amorphous Ta2O5, reaction Ta-O + H2S → Ta-SH + H-O of one molecule with one Ta-O bond, at one 2.01 Å bond picked for a low transition state, with the attacked Ta bonded to 5 O, and the leaving O to 3 Ta at angles of 100° and 141° to the bond, before the molecule comes
functional: r2SCAN+rVV10
remark: a learned potential made the glass
attacked-Ta Bader charge: 2.91 e
QTAIM charge of the leaving O atom: -1.26 e